Computed values

Calculations on InBiS3 (#62) with PBEsol yield a directional harmonic mean hole mass ⟨1/mh*⟩⁻¹ of 0.753 mₑ, a polycrystalline shear modulus in the Voigt-Reuss-Hill approximation of 16.88 GPa, an aggregate Young's modulus Y (VRH) of 44.50 GPa, a maximum zone-centre vibrational frequency of the computational cell of 313.1 cm⁻¹, a Poisson's ratio (Hill) of 0.319 and a vL (polycrystal) of 3.274 km/s.
With r²SCAN, we obtain for Rb3Ag2AuCl6 (#12) (remark: doubtful) a directional harmonic mean hole mass ⟨1/mh*⟩⁻¹ of 3.681 mₑ.
With LDA, we obtain for PbB2SeS3 (#5) a directional harmonic mean hole mass ⟨1/mh*⟩⁻¹ of 0.443 mₑ and an energy relative to the composition-weighted average of PbB2Se4 and PbB2S4 in their I422 forms of 3.063 meV atom⁻¹.
With r²SCAN, we obtain for Cd2GeO4 (I-42m) a directional harmonic mean hole mass ⟨1/mh*⟩⁻¹ of 2.292 mₑ.
Calculations on Ca3GaAsO3 (P63/mmc) with r2SCAN+D4 yield a directional harmonic mean hole mass ⟨1/mh*⟩⁻¹ of 0.647 mₑ.
With TASK, we obtain for LiZn2GaO4 (#121) a directional harmonic mean hole mass ⟨1/mh*⟩⁻¹ of 1.032 mₑ.
With r²SCAN, we obtain for Ga3BP3Bi (#38) a directional harmonic mean hole mass ⟨1/mh*⟩⁻¹ of 0.146 mₑ.
With optB88-vdW, we obtain for Li2Ga2STe3 (C2) a directional harmonic mean hole mass ⟨1/mh*⟩⁻¹ of 0.395 mₑ.
With MGGAC, we obtain for Al2S2IBr (#8) (remark: doubtful) a directional harmonic mean hole mass ⟨1/mh*⟩⁻¹ of 0.802 mₑ.
Calculations on PbCdSnS3 (#156) with PBEsol yield a directional harmonic mean hole mass ⟨1/mh*⟩⁻¹ of 0.421 mₑ, a polycrystalline shear modulus in the Voigt-Reuss-Hill approximation of 26.52 GPa, an aggregate Young's modulus Y (VRH) of 70.35 GPa, a second-order elastic constant C11 of 101.6 GPa and a second-order elastic constant C12 of 51.20 GPa.
With r²SCAN, we obtain for YAgS2 (#156) a directional harmonic mean hole mass ⟨1/mh*⟩⁻¹ of 0.998 mₑ.
Calculations on Pb4Zn2S3Se3 (#156) with MGGAC yield a directional harmonic mean hole mass ⟨1/mh*⟩⁻¹ of 0.787 mₑ.
With r²SCAN, we obtain for Be2Cd3S3Se2 (#160) a directional harmonic mean hole mass ⟨1/mh*⟩⁻¹ of 0.437 mₑ.
Calculations on CsBe4P3 (P4/mmm) with PBEsol yield a directional harmonic mean hole mass ⟨1/mh*⟩⁻¹ of 0.290 mₑ, a polycrystalline shear modulus in the Voigt-Reuss-Hill approximation of 44.24 GPa, an aggregate Young's modulus Y (VRH) of 105.3 GPa, a second-order elastic constant C11 of 153.8 GPa and a second-order elastic constant C12 of 8.84 GPa.
Calculations on Cs2TeS2 (Cmc21) with r²SCAN yield a directional harmonic mean hole mass ⟨1/mh*⟩⁻¹ of 4.944 mₑ and a maximum zone-centre vibrational frequency of the computational cell of 345.7 cm⁻¹.
Calculations on Au6TaNbS8 (#115) with PBEsol yield a directional harmonic mean hole mass ⟨1/mh*⟩⁻¹ of 0.487 mₑ, a polycrystalline shear modulus in the Voigt-Reuss-Hill approximation of 21.37 GPa, an aggregate Young's modulus Y (VRH) of 54.81 GPa, a second-order elastic constant C11 of 68.79 GPa, a second-order elastic constant C12 of 37.95 GPa and a second-order elastic constant C13 of 19.18 GPa.